Computed values

Co₃NiMn₄ (space group Im-3m, no. 229)
functional: rMS-RPBEl
magnetic moment per atom: 2.15 μB/atom

Mg2Ir2Li3Zn (space group C222)
functional: PET-OMAD-S (machine-learned potential)
Hill-averaged shear modulus GH: 33.48 GPa
Hill-averaged Young's modulus: 88.94 GPa
highest Γ-point phonon frequency of the simulation cell: 461.5 1/cm
Voigt-Reuss-Hill Poisson ratio ν_VRH: 0.328
aggregate compressional wave velocity VP: 4.147 km/s
transverse elastic wave velocity in the polycrystal: 2.098 km/s